Simulation summary

Q: What does SevenNet-0 (machine-learned potential) give for tetragonal SrFeCO$_2$ (space group P4/mmm) ([001] axis strained uniaxially by -3%)?
A: The E$_{strained}$ − E$_{unstrained}$ is 15.67 meV per atom and the applied uniaxial stress (σ > 0 for tension) is -15.45 GPa.